Simulation summary

Within r2SCAN on PBEsol geometries, a-Ta₃₀Al₄₅N₂₅ (melt-quenched) (remark: a learned potential made the glass) is found to have a DOS at E_F of 0.33 states/(eV atom).
Within r2SCAN+rVV10, NaCl-type GaN with Y substituting 8.33% of the cations (stress-free, one quasi-random Ga44Y4N48 cell) is found to have a V/N_cation of 19.62 Å^3.
Within r2SCAN, a free-standing 1.29 nm thick (100) film of NiAl [Pm-3m] (9 atomic layers, both faces Al-terminated, with 6.1 N atoms/nm² adsorbed in an ordered layer on the top face, 300 K, current along [010], by projection on atomic spheres) is found to have a relative contribution of adsorbed nitrogen to the ballistic conductance of 2.0 %, a fraction of the ballistic conductance carried by layer 1 from the top (Al) of 1.4 %, a fraction of the ballistic conductance carried by layer 2 from the top (Ni) of 22.4 %, a fraction of the ballistic conductance carried by layer 3 from the top (Al) of 2.3 %, a fraction of the ballistic conductance carried by layer 4 from the top (Ni) of 24.0 % and a fraction of the ballistic conductance carried by layer 5 from the top (Al) of 2.2 %.
Within HSE06, F_i in low-density a-InGaZnO₄ (ρ = 4.75 g/cm³) (at a site where it rests at charge -1 as a fluoride ion, with F bonded to Zn at 2.02 Å, In at 2.17 Å, Fermi level at the conduction band minimum, against ½F2) (remark: a learned potential made the glass; not checked against measurements; one site in one model) is found to have an energy of formation for charge state -1 of -3.62 eV.